{"compound": "Ta5C2N3", "space_group": "R-3m", "method": "DFT-PBE", "formation energy [eV per atom]": -0.78}
{"compound": "BaYCuCoO₅", "space_group": "P4mm", "method": "DFT-PBEsol", "lattice constant a [Å]": 3.811, "lattice constant c [Å]": 7.419, "density [g/cm³]": 6.608, "mean distance to the nearest neighbour [Å]": 2.038, "shortest distance from Cu to its first shell of neighbours [Å]": 1.922, "longest distance from Cu to its first shell of neighbours [Å]": 1.922}
{"compound": "GaAl₃P₃As", "space_group": "R3m", "system": "+1.2% uniaxial strain along [0001]", "method": "r2SCAN+D3(BJ)", "mean electron effective mass [electron masses]": 0.34}
{"compound": "Al4P2AsSb", "space_group": "Cm", "method": "PET-OMat-S (machine-learned potential)", "formation energy [eV per atom]": -0.43}